Computed values

reduced-density amorphous InGaZnO4 (ρ = 4.75 g cm⁻³), O atom (bonded to 1 In and 2 Ga; 2.83 Å from the defect) at an O vacancy holding one H (charge +1; as H on metal; the missing O was bonded to 2 In, 1 Ga and 1 Zn; nearest metals Zn at 2.1 Å, Ga at 2.2 Å, In at 2.6 Å, In at 2.7 Å and Ga at 3.3 Å) by r2SCAN meta-GGA (remark: such values missed their lab check; a learned potential made the glass) -> ¹⁷O quadrupolar coupling constant C_Q 3.52 MHz, η_Q 0.32
α-cristobalite SiO2(101) with 4.9 single silanols per nm², surface O atom (bonded to H and Si, and to Hf of the adsorbate; level with the adsorbate-free surface's top heavy atom) beside the adsorbed product of the step O-Hf(NEt2)3* + H2O → O-Hf(NEt2)2(OH)* + HNEt2 (earlier: Hf(NEt2)4 binds at O-H and loses NEt2 as HNEt2), coverage 0.61 per nm² by HSE06 ΔSCF on r²SCAN+rVV10 geometries (remark: its lab check passed, but had no case like this; the product may have lower forms) -> O 1s BE (vs. E_vac of the adsorbate-free surface, one-point calibration to experiment) 538.84 eV, O 1s CLS relative to the substrate component 0.88 eV